Calculated properties

RuFe2Ga [F-43m], neutral V_Ru center, 32-atom cell | MGGAC | D(E) averaged from about 0.4 eV below to about 0.4 eV above EF: 0.691 states/eV per atom | near-EF spin polarization: -48.79 % | total magnetization of the cell: 47.61 Bohr magnetons | max. atomic spin moment ms: 3.107 Bohr magnetons